Computed values

compound, symmetry, theory, remark, formation energy referenced to the Pmma phases of AgHgTeI and AuHgTeI [meV per atom]
Ag3AuHg4Te4I4, Pm, PET-OMAD-S (machine-learned potential), doubtful: the cell and its end members may not have kept one structure, -0.182